DFT results

Within AM05, magnesium zinc oxide (Mg2ZnO3) (P4/nmm) (-1.5% [100] uniaxial strain) is found to have a cell volume per atom of 9.5 A^3/atom.